Calculated properties

Within DFT-PBEsol, a 6-atom Ti cluster on the bare RuAl(110) surface (lowest heaped or upright form) is found to have a minimum intra-cluster Ti-Ti bond length of 2.46 Å, a distance to the nearest surface Ru atom of 2.27 Å, a Q_Bader of the cluster of 3.15 e, a net spin magnetization of the cluster by Hirshfeld partitioning of 2.2 μB and an E_adh (vs. isolated cluster at its as-adsorbed geometry, positive if bound) of 20.37 eV.